First-principles data

Compound, System, Functional, Remark, Result
GeCl4 adsorbed on the α-quartz SiO2 (0001) surface (9.7 geminal silanols nm⁻²), "coverage 0.70 × 10¹⁴ cm⁻², molecular state", rev-vdW-DF2//r2SCAN+rVV10, the same calculation in r2SCAN+rVV10 missed its lab check, "adsorption energy, defined as E(adsorbate/surface) − E(surface) − E(free adsorbate) -0.33 eV"
"acetic acid adsorbed on Si(100)-(2×1), with one OH and one H on each dimer, and every OH on the same side of the row", "coverage 0.85 × 10¹⁴ cm⁻², molecular state", ωB97M-V//r2SCAN+rVV10, "not checked against measurements; at best metastable, as a reacted form is lower in r2SCAN+rVV10", "adsorption energy, defined as E(adsorbate/surface) − E(surface) − E(free adsorbate) -0.77 eV"
GaEt3 adsorbed on amorphous Al2O3 with 7.2 OH per nm², "coverage 0.90 × 10¹⁴ cm⁻², molecular state", r2SCAN+rVV10, "not checked against measurements; one small patch, and a learned potential made the glass; the surface is metastable, as it has a lower form", "adsorption energy, defined as E(adsorbate/surface) − E(surface) − E(free adsorbate) -1.48 eV"
NHNH/Ni(111), -, r2SCAN+rVV10//rev-vdW-DF2, the same calculation in rev-vdW-DF2 missed its lab check, energy of adsorption (negative = exothermic) -2.29 eV; formation energy ΔEf with respect to gaseous NH3 and H2 1.29 eV
HfCl4 adsorbed on β-Si3N4(0001) with 6.0 OH and 6.0 NH per nm², "coverage 0.67 per nm², intact", RPBE-D3//r2SCAN+rVV10, "not checked against measurements; the surface is metastable, as it has a lower form; a bond of the surface opens", "adsorption energy, defined as E(adsorbate/surface) − E(surface) − E(free adsorbate) -1.12 eV"
adsorbed AsH3 on unpassivated Ge(100) with a p(2×2) buckled-dimer reconstruction, "coverage 0.78 × 10¹⁴ cm⁻², molecular state", ωB97M-V//r2SCAN+rVV10, "the same calculation in r2SCAN+rVV10 missed its lab check; at best metastable, as a reacted form is lower in r2SCAN+rVV10", "adsorption energy, defined as E(adsorbate/surface) − E(surface) − E(free adsorbate) -0.83 eV"
InEt3 adsorbed on bare Cu(111), "coverage 0.67 × 10¹⁴ cm⁻², molecular state", rev-vdW-DF2, "the same calculation in r2SCAN+rVV10 missed its lab check; at best metastable, as a reacted form is lower in r2SCAN+rVV10", "adsorption energy, defined as E(adsorbate/surface) − E(surface) − E(free adsorbate) -1.17 eV"
"MgCp2 adsorbed on fluorinated monoclinic HfO2(001), with 7.6 bridging F per nm²", "coverage 0.95 × 10¹⁴ cm⁻², molecular state", RPBE-D3//r2SCAN+rVV10, "not checked against measurements; partly dissociated, with a bond stretched by over 18%; one of several forms of this termination; the surface is metastable, as it has a lower form", "adsorption energy, defined as E(adsorbate/surface) − E(surface) − E(free adsorbate) -1.25 eV"
"SiMe3(OH) adsorbed on bare NiSi(010), in the setting Pnma, whose b is the shortest axis", "coverage 0.89 × 10¹⁴ cm⁻², molecular state", rev-vdW-DF2, "not checked against measurements; the thin slab distorts; the surface is metastable, as it has a lower form", "adsorption energy, defined as E(adsorbate/surface) − E(surface) − E(free adsorbate) -1.14 eV"
"BuNH2 adsorbed on Ru(0001), with a quarter layer of O in hcp hollows (2×2)", "coverage 0.99 × 10¹⁴ cm⁻², molecular state", rev-vdW-DF2, not checked against measurements, "adsorption energy, defined as E(adsorbate/surface) − E(surface) − E(free adsorbate) -1.77 eV"
"amorphous InGaZnO4 bearing 6.9 OH per nm², with adsorbed C2H4", "coverage 0.86 × 10¹⁴ cm⁻², molecular state", r2SCAN+rVV10, "not checked against measurements; one small patch, and a learned potential made the glass; the surface is metastable, as it has a lower form; a bond of the surface opens", "adsorption energy, defined as E(adsorbate/surface) − E(surface) − E(free adsorbate) -0.80 eV"
"H2O adsorbed on GaAs(100)-(2×2), ending in As-S pairs", "coverage 0.78 per nm², intact", r2SCAN+rVV10, not checked against measurements, "adsorption energy, defined as E(adsorbate/surface) − E(surface) − E(free adsorbate) -0.45 eV"
iPrOH adsorbed on a free monolayer of WSe2, "coverage 0.66 × 10¹⁴ cm⁻², molecular state", RPBE-D3//r2SCAN+rVV10, not checked against measurements, "adsorption energy, defined as E(adsorbate/surface) − E(surface) − E(free adsorbate) -0.37 eV"
NH3/Mo(110), -, rev-vdW-DF2, this method missed its lab check, energy of adsorption (negative = exothermic) -1.12 eV
"Zr(NEtMe)4 adsorbed on hydroxylated monoclinic ZrO2(-111), with 4.5 bridging OH per nm²", "coverage 0.75 per nm², intact", ωB97M-V//r2SCAN+rVV10, not checked against measurements; a bond of the surface opens, "adsorption energy, defined as E(adsorbate/surface) − E(surface) − E(free adsorbate) -2.54 eV"
SiCl4 adsorption on AlN(0001) covered by NH2 on 0.75 and NH3 on 0.25 of the top Al atoms, "coverage 1.00 × 10¹⁴ cm⁻², molecular state", r2SCAN+rVV10, "not checked against measurements; the slab has an unscreened polarization field; at best metastable, as a reacted form is lower in r2SCAN+rVV10", "adsorption energy, defined as E(adsorbate/surface) − E(surface) − E(free adsorbate) -0.40 eV"
CoCp(CO)2 adsorbed on Co/Si-terminated CoSi(100) precovered with 20.5 Co per nm², cell cross-section 1.56 nm^2, r2SCAN+rVV10//rev-vdW-DF2, the same calculation in rev-vdW-DF2 missed its lab check on clean surfaces; the energy of spin polarization is rev-vdW-DF2's; a pose with a barely broken bond is lower; an adsorbed state may be short-lived; it may split as it lands; the slab's lower magnetic state isn't used, energy of adsorption (negative = exothermic) -4.18 eV
CH2CHCHCH2 on the mixed nitrogen/titanium-terminated TiN (100) surface, -, rev-vdW-DF2, this method missed its lab check, energy of adsorption (negative = exothermic) -1.10 eV; formation energy ΔEf with respect to gaseous CH4 and H2 3.67 eV
Al(CH3CH(CH2)CH3)3 adsorbed on Al/Ni-terminated NiAl(110), -, r2SCAN+rVV10//rev-vdW-DF2, "the same calculation in rev-vdW-DF2 missed its lab check; some starts fell apart, so it may be short-lived", "energy of adsorption (negative = exothermic) -1.38 eV; formation energy relative to Al(s), CH4(g) and H2(g) 7.39 eV"